We ran r²SCAN on hexagonal ZrP (P63/mmc) and found that its crystallographic density Dx is 5.42 g/cm^3, its decomposition energy ΔEd (compound minus competing phases) is -266 meV atom⁻¹, its E_coh is 6.10 eV atom⁻¹ and its total density of states (TDOS) at EF is 0.31 per eV per atom. When it is measured, the density is 5.57 g/cm³ (β, X-ray). We ran r2SCAN+U on rhombohedral SnZrF6 (#148) and found that its crystallographic density Dx is 3.27 g/cm^3 and its decomposition energy ΔEd (compound minus competing phases) is 82 meV atom⁻¹. In experiments on SnZrF6 (phase not stated), the density is 4.21 g/cm³ (298 K). We ran r²SCAN on hexagonal YSF (#186) and found that its crystallographic density Dx is 3.97 g/cm^3 and its E_coh is 5.97 eV atom⁻¹. When YSF (hexagonal β, P63/mmc) is measured, the density is 3.93 g/cm³ (293 K, directly measured, not X-ray, direct density measurement). When hexagonal NiRbBr3 (#194) is calculated with r2SCAN+rVV10, the crystallographic density Dx is 4.67 g/cm^3, the decomposition energy ΔEd (compound minus competing phases) is 22 meV atom⁻¹ and the E_coh is 3.25 eV atom⁻¹. When orthorhombic Mn2LiSe2S (#36) is calculated with r²SCAN, the crystallographic density Dx is 3.66 g/cm^3, the decomposition energy ΔEd (compound minus competing phases) is 94 meV atom⁻¹ and the total density of states (TDOS) at EF is 0.37 per eV per atom. When Na9Au (P63/m) (no spin) is calculated with r²SCAN, the crystallographic density Dx is 1.97 g/cm^3, the E_coh is 1.32 eV atom⁻¹ and the total density of states (TDOS) at EF is 0.361 per eV per atom. We ran r²SCAN on hexagonal Ni16Zr3Y5As12 (#189) and found that its crystallographic density Dx is 7.79 g/cm^3, its decomposition energy ΔEd (compound minus competing phases) is -26 meV atom⁻¹, its E_coh is 4.96 eV atom⁻¹ and its total density of states (TDOS) at EF is 0.50 per eV per atom. We ran r²SCAN on MnNiBeAl (F-43m) and found that its crystallographic density Dx is 5.40 g/cm^3, its E_coh is 4.15 eV atom⁻¹ and its total density of states (TDOS) at EF is 0.24 per eV per atom. When monoclinic TiLiNaO3 (#12) is calculated with r²SCAN, the crystallographic density Dx is 3.51 g/cm^3, the decomposition energy ΔEd (compound minus competing phases) is 5 meV atom⁻¹ and the E_coh is 5.40 eV atom⁻¹. We ran r2SCAN+rVV10 on orthorhombic TlKI2 (#38) and found that its crystallographic density Dx is 5.27 g/cm^3, its decomposition energy ΔEd (compound minus competing phases) is 17 meV atom⁻¹ and its E_coh is 2.74 eV atom⁻¹. We ran r²SCAN on rhombohedral ScCoN2 (#166) and found that its crystallographic density Dx is 5.95 g/cm^3, its decomposition energy ΔEd (compound minus competing phases) is 92 meV atom⁻¹ and its E_coh is 5.58 eV atom⁻¹. We ran r²SCAN on monoclinic Hg3Tl2Se4 (#15) and found that its crystallographic density Dx is 8.36 g/cm^3, its decomposition energy ΔEd (compound minus competing phases) is -22 meV atom⁻¹ and its E_coh is 2.09 eV atom⁻¹. We ran r2SCAN+D4 on C2N3Cl3 (Cmc21) and found that its crystallographic density Dx is 1.96 g/cm^3 and its decomposition energy ΔEd (compound minus competing phases) is 295 meV atom⁻¹. When rhombohedral Cd3Mg2S5 (#160) is calculated with r2SCAN+rVV10, the crystallographic density Dx is 3.78 g/cm^3, the decomposition energy ΔEd (compound minus competing phases) is 24 meV atom⁻¹ and the E_coh is 3.42 eV atom⁻¹. We ran r2SCAN+U on monoclinic FeMnO2 (#12) and found that its crystallographic density Dx is 5.61 g/cm^3 and its decomposition energy ΔEd (compound minus competing phases) is 28 meV atom⁻¹. We ran r2SCAN+rVV10 on tetragonal PbC2O4 (#136) and found that its crystallographic density Dx is 4.93 g/cm^3, its decomposition energy ΔEd (compound minus competing phases) is 139 meV atom⁻¹ and its E_coh is 5.52 eV atom⁻¹. We ran r2SCAN+rVV10 on tetragonal Bi2HgEu (#139) and found that its crystallographic density Dx is 11.23 g/cm^3, its decomposition energy ΔEd (compound minus competing phases) is 5 meV atom⁻¹, its E_coh is 2.62 eV atom⁻¹ and its total density of states (TDOS) at EF is 0.37 per eV per atom. We ran r²SCAN on tetragonal FeBeF4 (#141) and found that its crystallographic density Dx is 3.77 g/cm^3, its decomposition energy ΔEd (compound minus competing phases) is 49 meV atom⁻¹ and its E_coh is 4.88 eV atom⁻¹. We ran r²SCAN on tetragonal Fe3VTi2C (#141) and found that its crystallographic density Dx is 6.30 g/cm^3, its E_coh is 5.43 eV atom⁻¹ and its total density of states (TDOS) at EF is 0.657 per eV per atom. We ran r2SCAN+U on rhombohedral VCrGaF6 (#146) and found that its crystallographic density Dx is 3.76 g/cm^3 and its decomposition energy ΔEd (compound minus competing phases) is 105 meV atom⁻¹. When rhombohedral RuCrF6 (#148) is calculated with r2SCAN+U, the crystallographic density Dx is 4.65 g/cm^3. We ran GGA-PBE on cubic SnAgMg (#216) and found that its crystallographic density Dx is 5.93 g/cm^3, its E_coh is 2.56 eV atom⁻¹ and its total density of states (TDOS) at EF is 0.36 per eV per atom. When orthorhombic Ni3CuO4 (#65) is calculated with r²SCAN, the crystallographic density Dx is 6.88 g/cm^3, the decomposition energy ΔEd (compound minus competing phases) is 39 meV atom⁻¹ and the E_coh is 4.68 eV atom⁻¹. When orthorhombic HgAg2SI2 (#36) is calculated with GGA-PBE, the crystallographic density Dx is 5.91 g/cm^3, the decomposition energy ΔEd (compound minus competing phases) is -3 meV atom⁻¹ and the E_coh is 2.06 eV atom⁻¹. In the lab, HgAg2SI2 (orthorhombic) shows a density of 6.35 g/cm³ (X-ray density).